Computed values

DFT-r2SCAN gives Pd2AuZn5 [I4/mmm] an interband part of Im ε(ω) at a photon energy of 3 eV of 8.9 and an interband part of Im ε(ω) at a photon energy of 5 eV of 5.1. r2SCAN+rVV10 shifted to the HSE06 gap predicts that antifluorite K2Te has a long-wavelength refractive index of 1.87, an electronic contribution to the dielectric constant of 3.51, an index of refraction n for 589 nm light of 1.99, an Abbe value of 9.3, a lowest photon energy with direct absorption coefficient α_dir ≥ 1 μm⁻¹ of 3.06 eV and a calculated absorption onset energy minus bandgap of 0.06 eV. r2SCAN+rVV10 predicts that C13H16N2O2 [Cc] has a me* along b of 1.6 m_0 and an electron mass parallel to the c-axis of 6.0 m_0. DFT-r2SCAN gives Hf5CrSb2 [I4/mcm] an unsigned on-site spin magnetic moment (Cr, w/ SOC) of 2.35 μB. DFT-r2SCAN gives Ba3Sr6Mg [P21/m] an average Bader volume of Ba of 56.2 Å^3, an average Bader volume of Sr of 54.0 Å^3 and an average Bader volume of Mg of 69.6 Å^3. DFT-r2SCAN predicts that La2Pt4AgP3 [P-4m2] has a color coordinate L* of 72, an a* of 0.00, a b* value of -2 and a C* (CIELAB color) of 2. DFT-r2SCAN predicts that Mg2Pt5Sb [Pbam] has a calculated Eg (with SOC) of 0.00 eV. DFT-r2SCAN predicts that MgTaMn4 [F-43m] has a C_abs/V of a small sphere in water (400–700 nm) of 13 μm²/μm³ and a C_abs/V of a small sphere in water (700–1350 nm) of 3.3 μm²/μm³. DFT-r2SCAN gives MgRuIn [Cmcm] a resistivity × MFP, worst axis of 23.3 ×10⁻¹⁶ Ω m². DFT-r2SCAN gives In3CrS6 [R3] a shear modulus of 34.0 GPa, a modulus of elasticity in tension of 90.3 GPa, a Poisson's ratio of 0.33, a mass density of 4.68 g/cm3, a bulk modulus B of 86.2 GPa and a universal anisotropy factor AU of 0.20. r2SCAN+U gives AgCuIrO4 [Imma] a resistivity × MFP, worst axis of 55.3 ×10⁻¹⁶ Ω m² and a degree of spin polarization of the current of -91 %. r2SCAN + spin-orbit coupling gives FrTcO4 [I41/amd] a valence-band spin splitting of 0.00 meV, a valence-band spin-splitting coefficient α of 0.00 eV Å, a SOC-induced conduction-band spin splitting of 0.00 meV and a CB spin-splitting coefficient α of 0.00 eV Å. r2SCAN+U shifted to the HSE06 gap predicts that KV(SO4)2 [C2/m] has a n (λ = 589 nm, E nearly ⊥ bc) of 1.62, a 589 nm refractive index for polarization 8° off the c-axis of 1.67 and a refractive index at 589 nm for light polarized along b of 1.68. r2SCAN+rVV10 gives BaInGe2Se6 [C2/c] a ΔEf of -0.8 eV/atom. r2SCAN shifted to the HSE06 gap predicts that NaYZrS4 [P2/m] has a 589 nm refractive index for polarization 28° off the c-axis of 2.39, a refractive index at 589 nm for light polarized along b of 2.76 and a refractive index at 589 nm in a direction 10° from the a axis of 2.83. DFT-r2SCAN gives Zr2IrAu [P4/mmm] an electronic density of states N(EF) with SO coupling of 0.88 per eV per atom. DFT-HSE06 predicts that Cs2V2O5 [C2/m] has a calculated E_gap of 3.2 eV. r2SCAN+rVV10 gives BaTe3 [Pmma] an electronic density of states N(EF) with SO coupling of 0.12 per eV per atom. r2SCAN+rVV10 gives CsCu2IBrCl [P2_1/m] a 44 component of the elastic stiffness tensor in Voigt notation of 15.5 GPa, a 55 component of the elastic stiffness tensor in Voigt notation of 7.8 GPa, a 66 component of the elastic stiffness tensor in Voigt notation of 12.2 GPa, a 15 component of the elastic stiffness tensor in Voigt notation of 2.3 GPa, a 25 component of the elastic stiffness tensor in Voigt notation of 2.6 GPa and a 35 component of the elastic stiffness tensor in Voigt notation of 3.9 GPa. r2SCAN+rVV10 gives Sn3SeS3 [P2_1/m] an interband part of Im ε(ω) at a photon energy of 3 eV of 10 and an interband part of Im ε(ω) at a photon energy of 5 eV of 10. r2SCAN+U predicts that La4Ti9Si4O30 [C2/m] has a 44 component of the elastic stiffness tensor in Voigt notation of 54.5 GPa, a 55 component of the elastic stiffness tensor in Voigt notation of 70.1 GPa, a 66 component of the elastic stiffness tensor in Voigt notation of 92.9 GPa, a 15 component of the elastic stiffness tensor in Voigt notation of 1.0 GPa, a 25 component of the elastic stiffness tensor in Voigt notation of 0.8 GPa and a 35 component of the elastic stiffness tensor in Voigt notation of -1.5 GPa. r2SCAN+rVV10 predicts that C5H5NS [P2_1/c] has an average net Bader charge per C atom of 0.14 e, an average net Bader charge per H atom of 0.18 e, an average net Bader charge per N atom of -1.38 e and an average net Bader charge per S atom of -0.21 e. DFT-r2SCAN predicts that Mg2Rh9Zn [P4/mmm] has a distance between nearest rhodium atoms of 2.67 angstrom, a nearest-neighbour Rh–Zn distance of 2.67 angstrom and a nearest-neighbour Mg–Rh distance of 2.70 angstrom. DFT-HSE06 gives NiPS4 [C2/m] a calculated spin-resolved band gap (one channel) of 1.28 eV.